formula & symmetry & theory & volume [Å³/atom] \\
\hline
YHfNi$_2$ & No. 123 & rev-vdW-DF2 & 17.3 \\